PBEsol gives Cu6SnWSe4S4 (Imm2) (+2.4% biaxial strain in the (010) plane) an E(ε) − E(0) of 7.204 meV/atom and an avg. in-plane stress (+ = tension) of 2.311 GPa.
LDA gives orthorhombic silicon(IV) sulfide (#72) (-3% uniaxial strain along [100]) (remark: doubtful: it relaxed to a cell whose proportions differ from the given one's by over 8%) an E(ε) − E(0) of 0.345 meV/atom and a longitudinal stress in uniaxial tension (+) or compression (−) of -0.120 GPa.
PBEsol predicts that ZnTe (P6422) (+2.4% biaxial strain in the (11-20) plane, other dimensions held) has an E(ε) − E(0) of 10.78 meV/atom and an avg. in-plane stress (+ = tension) of 2.868 GPa.
B1WC predicts that ordered Sn₀.₂₅Si₀.₇₅ (#59) (-2.25% biaxial strain in the (010) plane) has an E(ε) − E(0) of 13.43 meV/atom and an avg. in-plane stress (+ = tension) of -4.111 GPa.